H-terminated Si(110) (one H per surface Si atom), etch step (*Si)(*SiH)2SiH + HF(g) + H2O(g) → (*SiH)2SiHF + *SiH + H2O(g) (HF breaking the Si-Si back bond, with H2O as the proton's relay), 1.25 nm² surface cell
functional: HSE06-D3(BJ)//r2SCAN+rVV10
remark: its k-points omit Γ, so the gap may be too wide; the saddle covers only part of the step
calculated E_g of the thin slab at the TS, surface states included: 2.26 eV

α-cristobalite SiO2(101) surface with a coverage of 4.9 F/nm², etch step (*O)2SiF2 + CH3F(g) → (*O)SiF3 + *OCH3 (CH3F breaking the Si-O back bond; once the site has reacted with 1 HF), 1.63 nm² surface cell
functional: r2SCAN+rVV10
calculated energy gap E_g of the thin slab with its surface states prior to the reaction: 6.99 eV
calculated E_g of the thin slab at the TS, surface states included: 3.02 eV
calculated E_gap (thin slab, incl. surface states, products adsorbed): 6.62 eV